Nb2CSb MAX phase | MACE-MPA-0 (machine-learned potential) | elastic constant C44 90.28 GPa | Poisson's ratio (Hill average) 0.323 | longitudinal speed of sound in a polycrystal 6.027 km/s | transverse speed of sound in a polycrystal 3.080 km/s | elastic Debye temperature 406.8 K
Ni3Pt4Co (P4mm, tetragonal) | PBE | net moment 0.68 μB per atom
WHf3O8 (Cmmm, orthorhombic), -1.5% biaxial strain in the (001) plane, other dimensions held | PBE | mean distance to the nearest neighbour 2.035 Å | shortest distance from Hf to its first shell of neighbours 2.049 Å | longest distance from Hf to its first shell of neighbours 2.102 Å
Ge3S2Se (P-3m1, trigonal) | optB88-vdW | shear modulus (Hill average) 45.74 GPa | Young's modulus (Hill average) 110.3 GPa | elastic constant C11 119.5 GPa | elastic constant C12 26.59 GPa | elastic constant C13 41.20 GPa | elastic constant C33 104.8 GPa